At the r2SCAN+U level, MgVF6 (space group P-1) shows a Mg rms displacement from equilibrium along a, ⟨u_a²⟩^(1/2), at 298 K of 0.089 Å, a V rms displacement from equilibrium along a, ⟨u_a²⟩^(1/2), at 298 K of 0.079 Å and a b-axis RMS displacement of V at 298 K of 0.079 Å.